Simulation summary

1. non-crystalline In-Zn oxide of metal composition In:Zn = 5:1, In atom (neighbours O at 2.13, 2.17, 2.19, 2.20 and 2.37 Å; H at 1.91 Å; nearest metal Zn at 2.75 Å; 1.91 Å from the defect) at interstitial H (charge -1; as H on metal; nearest metals In at 1.9 Å, In at 1.9 Å, In at 3.2 Å, In at 3.2 Å and In at 3.5 Å): HSE06 on r2SCAN geometries (remark: such values missed their lab check, which had only other elements; a learned potential made the glass; usually not the lowest form at this charge; includes a lasting rearrangement of the glass) C_Q(¹¹⁵In) 203 MHz, EFG tensor asymmetry 0.70
2. non-crystalline In-Zn oxide of metal composition In:Zn = 2:1, In atom (bonded to 6 O; 3.95 Å from the defect) at an O vacancy holding one H (charge +1; as H on metal; the missing O was bonded to 3 In and 1 Zn; nearest metals Zn at 2.0 Å, In at 2.1 Å, In at 2.2 Å, In at 2.8 Å and In at 3.5 Å): LAK on r2SCAN geometries (remark: such values missed their lab check, which had only other elements; a learned potential made the glass) C_Q(¹¹⁵In) 183 MHz
3. amorphous In-Ga oxide (In:Ga = 2:1), In atom (bonded to 6 O; 2.93 Å from the defect) at interstitial H (charge +1; as a hydroxyl; nearest metals In at 2.5 Å, Ga at 2.6 Å, In at 2.6 Å, Ga at 2.8 Å and In at 2.8 Å): r²SCAN (remark: such values missed their lab check, which had only other elements; a learned potential made the glass) C_Q(¹¹⁵In) 136 MHz, EFG tensor asymmetry 0.50